Computed values

the gas-phase ligand exchange ReCl5 + BH3 → ReHCl4 + BH2Cl
functional: transition-state theory with Eckart tunneling on PW6B95-D3(BJ)//ωB97X-D3(BJ) (ωB97X-V for some structures)
remark: not checked against measurements; overstated, as the saddle lies below the reactants; strong spin-orbit coupling is left out
log₁₀ of the rate coefficient in cm³ molecule⁻¹ s⁻¹ at 100 °C in the high-pressure limit: -11.1
log₁₀ of the rate coefficient in cm³ molecule⁻¹ s⁻¹ at 200 °C in the high-pressure limit: -11.3
log₁₀ of the rate coefficient in cm³ molecule⁻¹ s⁻¹ at 300 °C in the high-pressure limit: -11.3
log₁₀ of the rate coefficient in cm³ molecule⁻¹ s⁻¹ at 400 °C in the high-pressure limit: -11.4

vapor-phase oxidative addition (OA) step RhH(CO)$_3$ + HBr → RhH$_2$Br(CO)$_3$
functional: transition-state theory with Eckart tunneling on CCSD(T)//ωB97X-D3(BJ)
remark: the same calculation in ωB97M-V missed its lab check on rates; may be far slower at low pressure; its basis overbinds saddles with such heavy atoms, so the barrier is probably too low
log₁₀ of the rate coefficient in cm³ molecule⁻¹ s⁻¹ at 100 °C in the high-pressure limit: -15.0
log₁₀ of the rate coefficient in cm³ molecule⁻¹ s⁻¹ at 200 °C in the high-pressure limit: -14.6
log₁₀ of the rate coefficient in cm³ molecule⁻¹ s⁻¹ at 300 °C in the high-pressure limit: -14.4
log₁₀ of the rate coefficient in cm³ molecule⁻¹ s⁻¹ at 400 °C in the high-pressure limit: -14.2

gas-phase allyl–chloride exchange CpMo(CO)2(allyl) + Al(CH$_3$)$_2$Cl → CpMo(CO)2Cl + Al(CH$_2$CHCH$_2$)(CH$_3$)$_2$
functional: transition-state theory with Eckart tunneling on PW6B95-D3(BJ)//ωB97X-D3(BJ)
remark: not checked against measurements; one step's saddle wasn't found in DFT
log₁₀ of the rate coefficient in cm³ molecule⁻¹ s⁻¹ at 100 °C in the high-pressure limit: -32.4
log₁₀ of the rate coefficient in cm³ molecule⁻¹ s⁻¹ at 200 °C in the high-pressure limit: -27.2
log₁₀ of the rate coefficient in cm³ molecule⁻¹ s⁻¹ at 300 °C in the high-pressure limit: -24.2
log₁₀ of the rate coefficient in cm³ molecule⁻¹ s⁻¹ at 400 °C in the high-pressure limit: -22.6

gas-phase abstraction reaction of F atoms with AlH(CH$_3$)$_2$ to give AlH(CH$_2$)(CH$_3$) and HF
functional: transition-state theory with Eckart tunneling on r2SCAN-D4//ωB97X-D3(BJ)
remark: in ωB97M-V at 300 °C it's limited by collisions, so only an upper bound; overstated, as the saddle lies below the reactants; the pair may be trapped as a complex
log₁₀ of the rate coefficient in cm³ molecule⁻¹ s⁻¹ at 100 °C in the high-pressure limit: -9.2
log₁₀ of the rate coefficient in cm³ molecule⁻¹ s⁻¹ at 200 °C in the high-pressure limit: -9.2
log₁₀ of the rate coefficient in cm³ molecule⁻¹ s⁻¹ at 300 °C in the high-pressure limit: -9.1
log₁₀ of the rate coefficient in cm³ molecule⁻¹ s⁻¹ at 400 °C in the high-pressure limit: -9.1

the gas-phase silylation WOF4 + Si2Cl6 → WO(SiCl3)F3 + SiCl3F
functional: transition-state theory with Eckart tunneling on r2SCAN-D4//ωB97X-D3(BJ)
remark: not checked against measurements
log₁₀ of the rate coefficient in cm³ molecule⁻¹ s⁻¹ at 100 °C in the high-pressure limit: -38.3
log₁₀ of the rate coefficient in cm³ molecule⁻¹ s⁻¹ at 200 °C in the high-pressure limit: -33.5
log₁₀ of the rate coefficient in cm³ molecule⁻¹ s⁻¹ at 300 °C in the high-pressure limit: -30.3
log₁₀ of the rate coefficient in cm³ molecule⁻¹ s⁻¹ at 400 °C in the high-pressure limit: -28.1

gas-phase ligand exchange Cu(iPr-amd) + SiCl4 → CuCl + SiCl3N(C(CH3)(NCH(CH3)2))(CH(CH3)2), iPr-amd: N,N'-diisopropylacetamidinate
functional: transition-state theory with Eckart tunneling on PW6B95-D3(BJ)//ωB97X-D3(BJ)
remark: not checked against measurements; overstated, as the saddle lies below the reactants; the pair may be trapped as a complex
log₁₀ of the rate coefficient in cm³ molecule⁻¹ s⁻¹ at 100 °C in the high-pressure limit: -15.4
log₁₀ of the rate coefficient in cm³ molecule⁻¹ s⁻¹ at 200 °C in the high-pressure limit: -15.5
log₁₀ of the rate coefficient in cm³ molecule⁻¹ s⁻¹ at 300 °C in the high-pressure limit: -15.6
log₁₀ of the rate coefficient in cm³ molecule⁻¹ s⁻¹ at 400 °C in the high-pressure limit: -15.6

homogeneous gas-phase protolytic reaction between BBr$_2$OCH$_3$ and CH$_3$OH producing BBr(OCH$_3$)$_2$ and HBr
functional: transition-state theory with Eckart tunneling on ωB97M-V//ωB97X-D3(BJ)
remark: this method missed its lab check on rates
log₁₀ of the rate coefficient in cm³ molecule⁻¹ s⁻¹ at 100 °C in the high-pressure limit: -15.5
log₁₀ of the rate coefficient in cm³ molecule⁻¹ s⁻¹ at 200 °C in the high-pressure limit: -15.4
log₁₀ of the rate coefficient in cm³ molecule⁻¹ s⁻¹ at 300 °C in the high-pressure limit: -15.3
log₁₀ of the rate coefficient in cm³ molecule⁻¹ s⁻¹ at 400 °C in the high-pressure limit: -15.2

formation of ReF$_5$ and CH$_3$F from ReF$_6$ and CH$_3$ via gas-phase abstraction
functional: transition-state theory with Eckart tunneling on r2SCAN-D4//ωB97X-D3(BJ)
remark: not checked against measurements; strong spin-orbit coupling is left out
log₁₀ of the rate coefficient in cm³ molecule⁻¹ s⁻¹ at 100 °C in the high-pressure limit: -10.3
log₁₀ of the rate coefficient in cm³ molecule⁻¹ s⁻¹ at 200 °C in the high-pressure limit: -10.7
log₁₀ of the rate coefficient in cm³ molecule⁻¹ s⁻¹ at 300 °C in the high-pressure limit: -10.8
log₁₀ of the rate coefficient in cm³ molecule⁻¹ s⁻¹ at 400 °C in the high-pressure limit: -10.9